{"formula": "AgIn", "sg": "C2/m, No. 12", "xc": "PBE+D3(BJ)", "electronic DOS in a window of about ±0.4 eV centered on the Fermi energy [states/eV per atom]": 0.329}
{"formula": "Al2AsP", "sg": "P4/mmm", "case": "1 + 1 superlattice", "xc": "LDA", "calculated energy band gap [eV]": 0.00}
{"formula": "InGaS2", "case": "sheet, bilayer, parallel stacking, S above a hollow site", "xc": "r²SCAN+D3(BJ)", "remark": "doubtful", "E_vac − E_CBM [eV]": 4.03}
{"formula": "CuPd", "sg": "P4/nmm, No. 129", "case": "(2,2) superlattice", "xc": "PBE", "electronic DOS in a window of about ±0.4 eV centered on the Fermi energy [states/eV per atom]": 0.632, "free-carrier plasma energy averaged over all directions [eV]": 6.339, "Drude ħω_p (ab-plane component) [eV]": 6.620, "c-axis Drude plasma frequency [eV]": 5.734, "direction-averaged ρλ [10⁻¹⁶ Ω m²]": 8.610, "(ρλ)_ab [10⁻¹⁶ Ω m²]": 7.568}
{"formula": "rock-salt MgSe", "sg": "Fm-3m", "xc": "PBE", "length of lattice vector a [Å]": 5.504, "ρ_calc [g/cm³]": 4.114, "mean nearest-neighbour distance [Å]": 2.752, "Se–neighbour distance averaged over the 6 closest atoms [Å]": 2.752, "experiment": "a = 5.462 Å (rock salt), density = 4.21 g/cm³ (rock salt)"}
{"formula": "Cu2MnSnSe2S2", "sg": "Fmm2, No. 42", "case": "(1,1) superlattice", "xc": "PBE", "ρ_calc [g/cm³]": 4.851, "mean nearest-neighbour distance [Å]": 2.381, "length of lattice vector a [Å]": 7.982, "unit cell dimension b [Å]": 7.997, "lattice constant c [Å]": 11.21, "S–neighbour distance averaged over the 4 closest atoms [Å]": 2.380}
{"formula": "platinum ditelluride", "case": "sheet, 180°-twisted bilayer, Te-on-Te stacking", "xc": "HSE06@PBE", "calculated E_g (direct) [eV]": 0.870}
{"formula": "gallium(III) antimonide", "case": "sheet", "xc": "LDA", "WF [eV]": 4.48}
{"formula": "MgCdZn2O4", "sg": "Pm, No. 6", "case": "(2,2) superlattice", "xc": "PBEsol", "conduction-band effective mass [m_0]": 0.16}
{"formula": "FeCoPdPtB4", "sg": "P1, No. 1", "case": "(2,2) superlattice", "xc": "vdW-DF-cx", "electronic DOS in a window of about ±0.4 eV centered on the Fermi energy [states/eV per atom]": 0.305}
{"formula": "ZrHfTiPdSi4", "sg": "Pm, No. 6", "case": "(2,2) superlattice", "xc": "PBEsol", "electronic DOS in a window of about ±0.4 eV centered on the Fermi energy [states/eV per atom]": 0.547}
{"formula": "InAlPAs", "sg": "Pm", "xc": "PBE", "ρ_calc [g/cm³]": 4.127, "mean nearest-neighbour distance [Å]": 2.464, "length of lattice vector a [Å]": 7.150, "unit cell dimension b [Å]": 4.129, "lattice constant c [Å]": 7.157, "interaxial angle β in the conventional cell [degrees]": 109.4}
{"formula": "SnSiGe2", "sg": "P-4m2", "xc": "r2SCAN", "remark": "doubtful: it includes the strain energy of another functional's geometry", "formation energy per atom [eV atom⁻¹]": 0.08}
{"formula": "CoNiGe4", "sg": "P4/mmm, No. 123", "xc": "PET-OMat-S (machine-learned potential)", "K_0 [GPa]": 125}
{"formula": "GaBP2", "sg": "P3m1", "xc": "PBE0@PBE", "calculated energy band gap [eV]": 1.66}
{"formula": "PtClBr", "case": "sheet, 180°-twisted bilayer, Br-on-Br stacking", "xc": "PBE+D3(BJ)", "remark": "doubtful", "length of lattice vector a [Å]": 3.804, "vertical height h between the lowest and highest atoms [Å]": 7.983}
{"formula": "Sn2Ge2SSe2Te", "sg": "Pm", "case": "2 + 2 superlattice", "xc": "rev-vdW-DF2", "conduction-band effective mass [m_0]": 0.45}
{"formula": "lanthanum yttriate", "sg": "P-3m1, No. 164", "case": "(2,2) superlattice", "xc": "PBE", "calculated energy band gap [eV]": 3.80}
{"formula": "HfSTe", "case": "sheet, two layers, turned 180°, Te over Hf", "xc": "PBE", "remark": "doubtful", "WF [eV]": 4.92}
{"formula": "K2ClI", "sg": "R-3m, No. 166", "xc": "LDA", "conduction-band effective mass [m_0]": 0.36}
{"formula": "InBN2", "sg": "P3m1, No. 156", "xc": "GW (G0W0 from PBE)", "calculated energy band gap [eV]": 1.60}
{"formula": "TaNbO4F2", "sg": "P4/mmm, No. 123", "case": "(1,1) superlattice", "xc": "PBEsol", "atomic volume [Å³/atom]": 15.1}
{"formula": "CsCuS2", "sg": "Cmcm", "xc": "PBEsol", "harmonic mean of the directional hole effective masses [m_0]": 2.123}
{"formula": "Th2Sn3Bi3", "sg": "R-3m, No. 166", "case": "(2,2) superlattice", "xc": "PBEsol", "atomic volume [Å³/atom]": 27.6}